## post-perovskite Fe2O3 (space group Cmcm), -2.4% biaxial strain in the (001) plane
DFT-r2SCAN results
distance from Fe to its farthest first-shell neighbor: 2.678 Å
out-of-plane strain ε_⊥ for the (001) orientation: 3.414 %

## Cr4Al3 (space group I4/mmm)
DFT-r2SCAN results
remark: doubtful
density of states N(E) averaged over approximately E_F ± 0.2 eV: 0.230 states/eV per atom
spin polarization ratio near the Fermi energy: 73.09 %
maximum local spin moment: 2.561 Bohr magnetons